DFT results

[RPBE//rev-vdW-DF2] cyclo[C(CHCH)CHCHCHCHCH] adsorbed on Ru(10-15) (remark: the same calculation in rev-vdW-DF2 missed its lab check): energy of formation from CH4(g) and H2(g) = 8.62 eV
[r²SCAN+rVV10//rev-vdW-DF2] CH2 adsorbed on CH3-precovered Mo(110) with 7.1 CH3 per nm², 1.12 nm² cell (remark: the same calculation in rev-vdW-DF2 missed its lab check on clean surfaces; the layer rearranges into a higher form than its reference, and a lower one may exist): energy of formation from CH4(g) and H2(g) = 0.77 eV, adsorption energy penalty vs. the clean surface (positive = weaker binding) = 0.58 eV